Simulation summary

Calculations on ilmenite-type TiSnO<sub>3</sub> with r2SCAN+rVV10 yield a magnetic moment of 0.00 μ_B/atom. Calculations on Ba<sub>3</sub>Pt<sub>2</sub>ZnSi<sub>3</sub> (P-62m, hexagonal) with DFT (r2SCAN) yield a magnetic moment of 0.00 μ_B/atom. With DFT (r2SCAN), we obtain for CaSn<sub>2</sub>Sb<sub>2</sub> (R-3m, rhombohedral) a magnetic moment of 0.00 μ_B/atom. With hybrid DFT (HSE06), we obtain for thortveitite-type cadmium pyrovanadate a magnetic moment of 0.00 μ_B/atom. Calculations on RhPdAuIn2 (Cmmm) with r2SCAN+rVV10 yield a magnetic moment of 0.00 μ_B/atom. Calculations on NiAuAl (P4/nmm, tetragonal) with r2SCAN+rVV10 yield a magnetic moment of 0.00 μ_B/atom. Calculations on Li<sub>2</sub>MnZrO<sub>4</sub> (I-4m2, tetragonal) with r2SCAN+U yield a magnetic moment of 0.00 μ_B/atom. With DFT (r2SCAN), we obtain for La<sub>5</sub>Ni<sub>2</sub>Si<sub>3</sub> (Pm, monoclinic) (remark: the magnetic order is undecided) a magnetic moment of 0.03 μ_B/atom. With optB86b-vdW, we obtain for TaTe<sub>2</sub>I<sub>2</sub> (C2/m, monoclinic) a magnetic moment of 0.00 μ_B/atom. With DFT (r2SCAN), we obtain for LaAl<sub>3</sub>Te<sub>6</sub> (I422, tetragonal) a magnetic moment of 0.00 μ_B/atom. Calculations on Sm<sub>5</sub>Ag<sub>8</sub>In<sub>3</sub> (Pm-3m, cubic) with DFT (r2SCAN) (remark: 4f moments left out) yield a magnetic moment of 0.00 μ_B/atom. With DFT (r2SCAN), we obtain for V<sub>13</sub>In<sub>2</sub> (P4/mmm, tetragonal) a magnetic moment of 0.00 μ_B/atom. Calculations on Pd<sub>2</sub>SeBr<sub>2</sub> (I-4m2, tetragonal) with DFT (r2SCAN) yield a magnetic moment of 0.00 μ_B/atom. Calculations on Ba<sub>9</sub>Fe<sub>3</sub>N<sub>10</sub> (P6<sub>3</sub>/m, hexagonal) with DFT (r2SCAN) yield a magnetic moment of 0.00 μ_B/atom. Calculations on ScAgSi (F-43m, cubic) with r2SCAN+rVV10 yield a magnetic moment of 0.00 μ_B/atom. With DFT (r2SCAN), we obtain for Cs<sub>11</sub>Sb<sub>3</sub>O<sub>13</sub> (Pm, monoclinic) a magnetic moment of 0.00 μ_B/atom. With DFT (r2SCAN), we obtain for LaUO<sub>4</sub> (I4<sub>1</sub>/amd, tetragonal) a magnetic moment of 0.17 μ_B/atom. Calculations on CoReN<sub>2</sub> (P-6, hexagonal) with DFT (r2SCAN) yield a magnetic moment of 0.00 μ_B/atom. With DFT (r2SCAN), we obtain for Mg7Nb2O6N3 (P-3m1) a magnetic moment of 0.00 μ_B/atom. With DFT (r2SCAN), we obtain for Pb<sub>3</sub>Sc<sub>4</sub>O<sub>12</sub> (P-1, triclinic) a magnetic moment of 0.00 μ_B/atom. With DFT (r2SCAN), we obtain for CuO (copper(II) oxide) (P4<sub>2</sub>/mmc, tetragonal) a magnetic moment of 0.00 μ_B/atom. Calculations on KGe<sub>3</sub>P<sub>3</sub> (Pbam, orthorhombic) with r2SCAN+rVV10 yield a magnetic moment of 0.00 μ_B/atom. With DFT (r2SCAN), we obtain for RuOF<sub>2</sub> (Cc, monoclinic) a magnetic moment of 0.00 μ_B/atom. With optB86b-vdW, we obtain for HfNH (Pnma, orthorhombic) a magnetic moment of 0.00 μ_B/atom.